Calculated properties

According to GGA-PBEsol, diffusion of In along the (11-22)[1-100] symmetric tilt GB in hcp Ru (remark: the same calculation in r2SCAN missed its lab check) has a migration barrier of the pair of substitutional In and a vacancy on Ru sites (along [1-100]) of 2.44 eV and a migration barrier of the pair of substitutional In and a vacancy on Ru sites (along [11-2-3]) of 1.95 eV.